Simulation summary

(110) surface of molybdenum with a 2×1 superstructure of oxygen in threefold hollows at half-monolayer coverage, surface Mo atom (bonded to O and 9 Mo, and to N and 2 F of the adsorbate; 0.9 Å below the adsorbate-free surface's top heavy atom) beside reacted NF3 (split into N (on Mo) and 3 × F (on Mo)), adsorbed at an areal density of 0.89/nm²; r2SCAN+rVV10 (remark: other products may be lower); Mo–O bond length: 1.99 angstrom; lower end of the Mo–Mo bond-length range: 2.65 angstrom; maximum Mo–Mo bond length: 3.34 angstrom; Mo–N bond length to the adsorbate: 1.96 angstrom; d_min(Mo_surf–F_ads): 2.09 angstrom; d_max(Mo–F_ads): 2.20 angstrom